When the initial uptake of tetrakis(ethylmethylamido)hafnium with no inhibitor on bare Cu(111) versus amorphous Ta2O5 with 4.7 OH per nm² (precursor at 10 Pa) is calculated with transition-state theory on rev-vdW-DF2//r2SCAN+rVV10 (no better than guessing on published processes) (remark: this method missed its lab check on sticking probabilities; first steps on ideal surfaces, not a film's selectivity; one patch of a glass that a learned potential made; the slab has a lower form; this approach missed its lab check on selectivity; uptake on Cu(111) may be too high; uptake on Ta2O5 may be too high), the lg of the substrate-to-substrate uptake rate ratio, Cu(111) divided by Ta2O5, T = 150 °C is 0.0, the lg of the substrate-to-substrate uptake rate ratio, Cu(111) divided by Ta2O5, T = 250 °C is -0.4 and the lg of the substrate-to-substrate uptake rate ratio, Cu(111) divided by Ta2O5, T = 350 °C is -1.5.